rearranged form of amorphous SiO2 with F, one impact of a neutral 25 eV Kr atom, incident along the normal, on a line that passes 0.56 Å from F 1.4 Å below the top and 0.92 Å from Si 2.3 Å below the top, slab at 0 K, depths below the host's highest atom, negative above it
functional: r²SCAN molecular dynamics
remark: the total energy wasn't well conserved; one trajectory, not a mean; a learned potential made the glass
net potential-energy increase ΔE_p after 1.3 fs: -0.02 eV
net potential-energy increase ΔE_p after 9.8 fs: 0.13 eV
net potential-energy increase ΔE_p after 18.5 fs: 1.72 eV
net potential-energy increase ΔE_p after 28 fs: 5.81 eV
net potential-energy increase ΔE_p after 41.2 fs: 5.75 eV
net potential-energy increase ΔE_p after 57.6 fs: 9.49 eV

clean (001)-oriented monoclinic ZrO2 surface, surface O atom (bonded to H and 2 Zr; 0.1 Å below the adsorbate-free surface's top heavy atom) beside reacted MeOH (split into CH3O (on Zr) and H (on O)), adsorption density 0.93 nm⁻²
functional: r²SCAN on r²SCAN+rVV10 geometries
remark: the surface is metastable, as it has a lower form; other products may be lower
Bader charge on O in the ground state: -1.31 e
Bader charge of O with the core hole (hole charge included): -0.85 e